DFT results

clean (101̄0) surface of GaN, C atom (bonded to 3 H and N; one of 8 alike) of intact adsorbed Ti(NMe2)4, coverage 1.01 per nm²; r2SCAN+rVV10 (remark: partly dissociated, with a bond stretched by over 18%); C–H bond length 1.10 Å; C–N bond length 1.47 Å; vertical position with respect to the top non-H surface atom prior to adsorption 2.3 Å
clean (101̄0) surface of β-Si₃N₄, C atom (bonded to 3 H and C) of intact adsorbed EtOH, coverage 0.76 per nm²; r2SCAN+rVV10 (remark: a bond of the surface opens); C–H bond length 1.09 Å; C–C bond length 1.50 Å; vertical position with respect to the top non-H surface atom prior to adsorption 2.8 Å
a-Al₂O₃ with F coverage of 7.2 nm⁻², C atom (bonded to 3 H and Al; one of 2 alike) of intact adsorbed AlMe2(OiPr), coverage 0.90 per nm²; r2SCAN+rVV10 (remark: one small patch, and a learned potential made the glass; the surface is metastable, as it has a lower form; a bond of the surface opens); C–H bond length 1.09 Å; C–Al bond length 1.95 Å; vertical position with respect to the top non-H surface atom prior to adsorption 1.0 Å
bare Ge(100), with buckled dimers (p(2×2)), C atom (bonded to 2 H and 2 C; one of 2 alike) of intact adsorbed Ru(EtCp)2, coverage 0.78 per nm²; r2SCAN+rVV10 (remark: partly dissociated, with a bond stretched by over 18%); C–H bond length 1.10 Å; smallest bonded C–C distance 1.49 Å; largest bonded C–C distance 1.52 Å; vertical position with respect to the top non-H surface atom prior to adsorption 2.6 Å